Calculated properties

Si-I, substitutional tantalum impurity | hybrid DFT (HSE06) | nearest-neighbor Ta-Si distance (charge state +1): 2.46 angstrom | Ta displacement from the ideal lattice site, charge state +1: 0.82 angstrom | nearest-neighbor Ta-Si distance (charge state 0): 2.48 angstrom | Ta displacement from the ideal lattice site, charge state 0: 0.18 angstrom | nearest-neighbor Ta-Si distance (charge state -1): 2.46 angstrom | Ta displacement from the ideal lattice site, charge state -1: 0.07 angstrom
4H-SiC in P6₃mc, no. 186, tantalum substituting for carbon, on the 2a site with 4 Si neighbours at a mean 1.89 Å | DD-RSH-CAM | nearest-neighbor Ta-Si distance (charge state 0): 2.26 angstrom | Ta displacement from the ideal lattice site, charge state 0: 1.02 angstrom | nearest-neighbor Ta-C distance (charge state -1): 2.26 angstrom | Ta displacement from the ideal lattice site, charge state -1: 0.98 angstrom
ordered Ge₀.₂₅Si₀.₇₅ in P4̄m2, no. 115, tantalum substituting for germanium, an ordered alloy | hybrid DFT (HSE06) | nearest-neighbor Ta-Si distance (charge state +1): 2.46 angstrom | Ta displacement from the ideal lattice site, charge state +1: 0.84 angstrom | nearest-neighbor Ta-Si distance (charge state 0): 2.50 angstrom | Ta displacement from the ideal lattice site, charge state 0: 0.07 angstrom